{"formula": "F_i at the C49-TiSi₂(010)/Si₀.₅Ge₀.₅(001) interface", "case": "2D concentration of 1.62×10¹⁴ atoms per cm²", "xc": "r2SCAN", "remark": "another sort of site lies lower; an idealized interface; this method failed its lab check", "energy difference, bulk interstitial in Si₀.₅Ge₀.₅ minus principal interface site [eV]": 1.98, "energy of an interstitial at the interface relative to the main interface site [eV]": 0.00, "substitutional site energy on the Si site in the first atomic layer of C49-TiSi₂, relative to the main interface site [eV]": -0.20, "relative energy of a dopant substituting for Si in bulk C49-TiSi₂ (main interface site = 0) [eV]": 2.26, "E(interstitial, C49-TiSi₂ interior) − E(main interface site) [eV]": 3.75}
{"formula": "film of cubic hafnium nitride (100) on cubic bismuth orthosilicate (100)", "xc": "r2SCAN+rVV10", "remark": "this method failed a lab check: work of separation", "W_sep [J m-2]": 1.95}
{"formula": "bilayer YAgP2Se6", "xc": "r2SCAN+rVV10", "interlayer normal stiffness [GPa/nm]": 41.1, "interfacial shear stiffness [GPa/nm]": 17.5, "spacing between the closest atomic planes of the two layers [angstrom]": 3.153}
{"formula": "interface between SrW and a-Al₂O₃", "xc": "r2SCAN", "remark": "a learned potential made the glass", "workfunction of the detached gate metal [eV]": 2.583, "unrelaxed work of separation [J m-2]": 2.343}
{"formula": "hafnium nitride iodide/tin monosulfide vdW heterojunction", "xc": "HSE06 with r2SCAN's spin-orbit shift", "calculated bandgap of SnS [eV]": 2.126, "calculated bandgap of HfNI [eV]": 1.367}
{"formula": "P21/m Bi2In4S9(101) on R-3m KTbS2(0001)", "xc": "r2SCAN+rVV10", "W_sep [J m-2]": 0.75, "shortest interfacial contact distance [angstrom]": 3.01, "interface dipole Δ [eV]": 2.40}
{"formula": "largely disordered PtZr on amorphous Al2O3", "xc": "r2SCAN with HSE06 band edges", "remark": "a learned potential made the glass; doubtful", "Schottky barrier height for holes [eV]": 4.565}
{"formula": "interface between crystalline HfZrC₂ and a-Al₂O₃, with 2 interfacial O atoms per nm²", "xc": "r2SCAN", "remark": "a learned potential made the glass; this method failed its lab check", "metal gate effective work function [eV]": 3.807}